Simulation summary

1. orthorhombic CoAlGe [Pnma]: optPBE-vdW density of states within about 0.4 eV of the Fermi level 0.530 states/eV per atom
2. Ga2Al2BAs5 [P1], P1 order with 53% unlike pairs: DFT-r2SCAN theoretical band gap 1.05 eV
3. cubic TiTaMo4 [F-43m]: SevenNet-0 (machine-learned potential) lowest optical phonon at the zone centre (negative if imaginary) 48.43 cm⁻¹
4. tetragonal BaPt2P [I41/amd], biaxial ε∥ = +1.5%, (110) plane: DFT-HSE06 volume 26.4 Å³/atom